Calculated properties

1. hydrogen-terminated AlN(0001) surface, reaction Ga(C2H5)3(g) + H* → Ga(C2H5)2* + C2H6(g) (exchange with a surface group; the molecule's C atom bonds to the surface group's H atom, and the rest of the molecule stays on the surface) at a surface Al atom, 3/4 ML H, 1.00 nm² supercell: rev-vdW-DF2//r2SCAN+rVV10 (remark: not checked against measurements; other bonds change too) reaction energy from separated reactants to separated products -2.36 eV, reaction energy from separated reactants to adsorbed products, before desorption -2.89 eV, energy cost of desorbing the gaseous product from the surface 0.53 eV
2. clean monoclinic HfO₂(001) surface, N atom (bonded to 2 C and Hf) of intact adsorbed HfCp(NMe2)3, adsorption density 0.95 nm⁻²: HSE06 ΔSCF on r2SCAN+rVV10 geometries (remark: its lab check passed, but had no case like this; the surface is metastable, as it has a lower form; partly dissociated, with a bond stretched by over 18%; a bond of the surface opens) E_B(N 1s) (adsorbate-free surface E_vac = 0, calibrated to one experimental line) 402.59 eV
3. iridium(111) carrying a quarter monolayer of oxygen in fcc hollows, (2×2), gain peak (mostly the O-H stretch of weakly hydrogen-bonded OH bonded to two Ir) in the infrared difference spectrum (after less before, reacting groups only, field normal to the surface, 20 cm-1 line width) of the step RuCp2 → C10H9Ru* + H* (RuCp2 dissociates at a C-H bond of a ring), cell covering 1.0 square nanometres: r2SCAN+rVV10 (remark: such values missed their lab check in r2SCAN+rVV10; the product may have lower forms) harmonic normal-mode frequency 3234 cm-1
4. the reaction HI* + F* → HF* + I* on Ru(0001) precovered with 11.8 F per nm², 1.02 nm² cell: r2SCAN+rVV10//rev-vdW-DF2 (remark: the same calculation in rev-vdW-DF2 missed its lab check on clean surfaces' barriers; the barrier may be far too high, as the top wasn't joined to the reactant; a lower path, on which other bonds change too, may exist; no saddle, as the path falls straight to the products) barrier along the proposed path, relative to the separately adsorbed reactants 0.23 eV
5. silanol-terminated SiO₂ (α-cristobalite, (101) face) with 4.9 single ≡Si–OH sites per nm², C atom (in C9H17N2O3Ti; bonded to H, O and 2 C; one of 2 alike) of the adsorbed product of the step O-Ti(C5H5)(NMe2)2* + O3 → O-Ti(NMe2)2(C5H5O3)* (earlier: TiCp(NMe2)3 binds at O-H and loses NMe2 as HNMe2), adsorption density 0.61 nm⁻²: PBEsol ΔSCF on r2SCAN+rVV10 geometries (remark: its lab check passed, but had no case like this; the product may have lower forms) E_B(C 1s) (adsorbate-free surface E_vac = 0, calibrated to one experimental line) 291.97 eV
6. outward migration of sulfur at the Si/Ti-terminated (0001) surface of Ti₅Si₃, 2.1 S/nm², subsurface (≤ 2.15 Å deep) → surface, most stable site of each: RPBE + harmonic transition-state theory on rescaled rev-vdW-DF2 geometries and vibrations (remark: not checked against measurements) decimal logarithm of the rate constant k in reciprocal seconds at 200 °C -13.7, decimal logarithm of the rate constant k in reciprocal seconds at 300 °C -9.1, decimal logarithm of the rate constant k in reciprocal seconds at 400 °C -5.8
7. FeSi-type RuSi (P213), interstitial Ar: r2SCAN with HSE06 band edges (remark: a lower state may be missing; the carriers may be the host's own; a further charge may be stable; this method missed its lab check) highest thermodynamically stable charge state 2 e, lowest thermodynamically stable charge state 0.00 e
8. O vacancy near the interface of SiO₂ on both polar faces of 4H-SiC, 5.2 Å into the amorphous SiO2 from interface 1, the Si face, (0001), of 4H-SiC against SiO2, total charge +1, reaction: Si-H-Si → Si-Si + H on a nearby anion: HSE06 + transition-state theory with a kT/h prefactor (remark: one path at one site in one model; not checked against measurements) log10 of the forward rate constant (s⁻¹) from the ZPE-corrected barrier at 125 °C -17.2, log10 of the forward rate constant (s⁻¹) from the ZPE-corrected barrier at 400 °C -4.7
9. Ge(111), with one H on each top Ge atom, etch step (*Ge)GeF3 + HF(g) + HF(g) → *GeH + GeF4(g) + HF(g) (HF breaking the last Ge-Ge back bond, with a second HF as the proton's relay; once the site has reacted with 2 HF), 1.25 nm² cell: r2SCAN+rVV10 (remark: not checked against measurements) energy change on co-adsorbing the two unreacted molecules (negative means bound) -0.93 eV, rxn energy (sep. reactants → sep. products, best site found) 0.21 eV
10. uncovered (110) face of molybdenum, surface Mo atom (bonded to 10 Mo, and to 2 C of the adsorbate; level with the adsorbate-free surface's top heavy atom; one of 2 alike) beside intact adsorbed Mo(C6H6)2, adsorption density 0.89 nm⁻²: PBEsol ΔSCF on r2SCAN+rVV10 geometries (remark: its lab check passed, but had no case like this; partly dissociated, with a bond stretched by over 18%) Mo 3d5/2 core-level binding energy relative to E_F (calibrated against one experimental peak) 227.65 eV, Mo 3d5/2 BE shift from the substrate signal -0.25 eV
11. clean bixbyite In₂O₃(111) surface, surface O atom (bonded to 3 In, and to Xe of the adsorbate; 0.1 Å above the adsorbate-free surface's top heavy atom) beside reacted XeF2 (split into FXe (on O) and F (on In)), adsorption density 0.56 nm⁻²: HSE06 ΔSCF on r2SCAN+rVV10 geometries (remark: its lab check passed, but had no case like this; other products may be lower) E_B(O 1s) (adsorbate-free surface E_vac = 0, calibrated to one experimental line) 535.88 eV, O 1s BE shift from the substrate signal 0.98 eV
12. the reaction Cu(C2H5)* → Cu(C2H4)* + H* on Al/Cu-terminated η2-CuAl(001) (axes b < c < a): RPBE//rev-vdW-DF2 (remark: the barrier may be too low, as DFT didn't follow the whole path) reaction barrier measured from the adsorbed reactant 0.93 eV